r²SCAN gives Ba$_4$Nb$_3$O$_{10}$ in I4/mmm a calculated band-gap energy of 0.0 eV. r²SCAN predicts that La2Zr2O7 in Cmc21 has a D$_{calc}$ of 5.83 g/cm^3, a signed distance to the hull of all other phases (positive above) of 70 meV/atom and a cohesive energy of 7.28 eV per atom. In experiments on La2Zr2O7 (pyrochlore, Fd-3m), the density is 6 g/cm³ (theoretical density from XRD lattice parameter, X-ray diffraction).